compound & space group & system & theory & remark & result \\
\hline
BiAs3SeTe5 & Cm & - & HSE06+D3(BJ)-ATM & doubtful: the step to a band edge, which was taken from another method's bands, may not hold here & computed band-gap energy 0.43 eV \\
tetragonal ScCu$_{2}$ & I4/mmm & +0.8% biaxial strain in the (001) plane & PBE+rVV10L & - & electronic density of states near the Fermi level (within about 0.2 eV) 0.394 states/eV per atom; average electron speed at the Fermi level 5.004 10⁵ m/s; ΔE vs. the undeformed cell 0.763 meV/atom; mean in-plane stress σ$_{∥}$ (positive = tensile) 1.183 GPa \\